DFT results

At the GGA-PBEsol level, the ScNa₃F₆ (001) surface in No. 14 (4.1 Å film) shows an electron affinity (EA) of 1.2 eV.

According to HSE06, the AuCa₂O₂Br (11-20) surface in No. 166 (3.8 Å film) has an electron affinity (EA) of 1.6 eV.

At the GGA-PBEsol level, platinum replacing nickel in a sheet of NiSn₂F₆ (1 in 4) shows an electron affinity (EA) of 4.9 eV.

According to r²SCAN, a neutral missing mercury atom in a sheet of HgSe (32-atom cell) has an electron affinity (EA) of 4.0 eV.